First-principles data

Li2NiGa2 (space group R3m) by r²SCAN -> formation energy -0.3 eV/atom
cadmium metaborate (CdB₂O₄) (space group #14) by r²SCAN -> formation energy -2.2 eV/atom
CaRh₆As₃Te (space group #187) by GGA-PBEsol -> formation energy -0.6 eV/atom
molybdenum dioxide (MoO₂) (space group #6) by GGA-PBEsol -> formation energy -1.9 eV/atom; vs expt.: MoO2 (P21/c): formation enthalpy -588.9 kJ/mol (298 K)
HfOs₃ (space group #221) by r²SCAN -> formation energy -0.1 eV/atom
Cd₂SnSe₄ (space group #17) by r2SCAN+rVV10 -> formation energy -0.6 eV/atom
KMgNiF₇ (space group #2) by r²SCAN -> formation energy -2.6 eV/atom
LuCoAl₂ (space group #63) by GGA-PBE -> formation energy -0.5 eV/atom